La$_3$Al$_4$ (Immm, no. 71)
functional: r²SCAN+SOC
calculated electronic band gap: 0.00 eV

In4N3As (P3m1)
functional: PBEsol+D3(BJ)
calculated electronic band gap: 0.00 eV

WIrRh (P2$_1$/m, no. 11)
functional: r²SCAN+SOC
calculated electronic band gap: 0.00 eV

Cd$_2$HgTe$_3$, (010)-oriented slab, ~14 Å thick ({110} of the parent cubic lattice)
functional: HISS
calculated electronic band gap: 1.88 eV

Cd$_2$OS (110) surface (I-42d, no. 122), slab thickness = 7.7 Å
functional: vdW-DF3-opt1
calculated electronic band gap: 0.98 eV

FrK$_2$H$_3$ (11-20) surface (P-3m1, no. 164), slab thickness = 4.1 Å
functional: r²SCAN
calculated electronic band gap: 2.99 eV

La2IrPd (P4/mmm), (110) surface, 10.1 Å film
functional: HSEsol
calculated electronic band gap: 0.00 eV

Ga$_2$Al$_3$PAs$_4$ (R3m, no. 160)
functional: HSE06
calculated electronic band gap: 1.96 eV

Sc$_4$GaGeC$_2$ (11-20) surface (P-6m2, no. 187), slab thickness = 4.9 Å
functional: HSE06
calculated electronic band gap: 0.00 eV

MgLaPt (P4/nmm), (100) surface, 8.4 Å film
functional: HSE06
calculated electronic band gap: 0.00 eV

Ta$_4$Pt$_5$Zn (101) surface (P4/mmm, no. 123), slab thickness = 11.1 Å
functional: HISS
calculated electronic band gap: 0.00 eV

Ca2MgIn6, (10-10) film, about 11 Å thick (on the ordered crystal's own axes), with Ga for the outermost In
functional: OFR2
calculated electronic band gap: 0.00 eV

HfAgZn, (10-10)-oriented slab, film thickness ~13 Å, plane indexed on the ordered lattice
functional: HSE06
calculated electronic band gap: 0.00 eV

sodium aurate (100) surface (Cmcm, no. 63), slab thickness = 3.6 Å
functional: LDA
calculated electronic band gap: 1.39 eV

InGa$_3$AsSb$_3$ (010) surface (Cm, no. 8), slab thickness = 13.8 Å
functional: PBEsol
calculated electronic band gap: 0.00 eV

Mg2CdZnO4 (P3m1)
functional: SOGGA
calculated electronic band gap: 0.74 eV